Calculations on MgCdPbHgSe4 [I-4] (at 6 GPa) with PBE0 yield a theoretical direct band gap of 3.039 eV. Calculations on CsCl-type CoSi (-3% biaxial strain in the (001) plane) with GW (G0W0 from PBEsol) yield a density of states within about 0.2 eV of the Fermi energy of 0.576 states/eV per atom and a spin polarization ratio near the Fermi energy of -16.82 %. With GAM, we obtain for RbGeBi [P63mc] a cell volume per atom of 40.3 Å^3/atom. Calculations on C6HBr2N3O6 [C2] (at 3 GPa) with rVV10 (remark: without LO-TO splitting) yield a highest-frequency Γ mode without LO–TO splitting of 3182 1/cm. With PBEsol, we obtain for Ga2RhHf6 [P-62m] an enthalpy of formation of -0.49 eV/atom. Calculations on Al4Ni2PtTi [R3m] with SevenNet-0 (machine-learned potential) yield a lowest zone-centre optic mode frequency (negative when imaginary) of 39.57 1/cm. Calculations on Hg2Pb3S4Te [R3m] (at 6 GPa) with PBEsol yield a density of states within about 0.2 eV of the Fermi energy of 0.109 states/eV per atom. With rev-vdW-DF2, we obtain for SbNSe [P21/c] a theoretical bandgap of 0.90 eV.